First-principles data

r²SCAN+rVV10 gives Co_5/ZnO(10-10) (wurtzite, bare surface) (lowest form found, unreacted with the surface) (remark: this method missed its lab check; rests on an intact structure that is metastable against reacting with the surface; the reference is hcp Co, though this method puts fcc lower) an energy per atom relative to the bulk metal of 1.63 eV.